Compound  Symmetry  Functional  Remark  Energy of mixing from YHfP2 and YZrP2 in the R-3m structure [meV/atom]
Y3HfZr2P6  C2/m  vdW-DF-cx  doubtful: it includes the strain energy of another functional's geometry  -0.27